When As₃B₄GaPSb (P1, #1) (-1.6% uniaxial strain parallel to [100]) is calculated with DFT (r2SCAN), the lowest optical phonon at the zone centre (negative if imaginary) is 150.8 cm⁻¹, the mean electronic relative permittivity is 10.50 and the long-wavelength refractive index (mean over directions) is 3.240.

We ran DFT (r2SCAN) on NaO₄TaTl₂ (Cm, #8) and found that its lowest optical phonon at the zone centre (negative if imaginary) is 40.52 cm⁻¹.

We ran DFT (PBEsol) on Cl₆Cs₂FeNa double perovskite (Fm-3m, #225) (+2.25% shear deformation between [001] and [110]) and found that its lowest optical phonon at the zone centre (negative if imaginary) is 42.25 cm⁻¹.

We ran MACE-MPA-0 (machine-learned potential) on AlIrMgRh (F-43m, #216) and found that its lowest optical phonon at the zone centre (negative if imaginary) is 167.5 cm⁻¹.

We ran hybrid DFT (HSE06) on CoGe₂NiSi₂ (R-3m, #166) and found that its lowest optical phonon at the zone centre (negative if imaginary) is 93.47 cm⁻¹.

When Al₂GaInN₄ (Amm2, #38) is calculated with DFT (PBEsol), the lowest optical phonon at the zone centre (negative if imaginary) is 110.3 cm⁻¹.

We ran DFT (PBEsol) on Ca₄Ga₆O₁₃ (I-43m, #217) and found that its lowest optical phonon at the zone centre (negative if imaginary) is 50.24 cm⁻¹, its mean electronic relative permittivity is 3.102, its long-wavelength refractive index (mean over directions) is 1.761 and its birefringence (extraordinary less ordinary index) is 0.000.

We ran hybrid DFT (HSE06) on HfAuAgZn (F-43m) and found that its lowest optical phonon at the zone centre (negative if imaginary) is 97.77 cm⁻¹.

We ran SOGGA11 on Pd₂Ti (I4/mmm, #139) (-3% strain along [001], no Poisson relaxation) and found that its lowest optical phonon at the zone centre (negative if imaginary) is 134.9 cm⁻¹.

We ran DFT (PBEsol) on FeMn₂Nb₃ (P4/mmm, #123) and found that its lowest optical phonon at the zone centre (negative if imaginary) is 90.09 cm⁻¹.

We ran PET-OMAD-S (machine-learned potential) on As₂CaSrZn (Cmc2₁, #36) (ε_biax = +1.6% in the (100) plane) and found that its lowest optical phonon at the zone centre (negative if imaginary) is 75.54 cm⁻¹.

When O₄SnZn₂ (Imma, #74) is calculated with DFT (r2SCAN), the lowest optical phonon at the zone centre (negative if imaginary) is 92.20 cm⁻¹.

When Pt₂W (I4/mmm, #139) (using the TaPt₂ cell parameters) is calculated with DFT (r2SCAN), the lowest optical phonon at the zone centre (negative if imaginary) is 38.52 cm⁻¹.

When PtPd2 (Cmcm) (-1.5% uniaxial strain along [001]) is calculated with DFT (PBEsol), the lowest optical phonon at the zone centre (negative if imaginary) is 106.2 cm⁻¹.

We ran PET-OMat-S (machine-learned potential) on AlCoRuTa (P4mm, #99) and found that its lowest optical phonon at the zone centre (negative if imaginary) is 140.7 cm⁻¹.

When chalcopyrite CuGaTe₂ (+1.5% uniaxial strain parallel to [001]) is calculated with MACE-MPA-0 (machine-learned potential), the lowest optical phonon at the zone centre (negative if imaginary) is 60.96 cm⁻¹.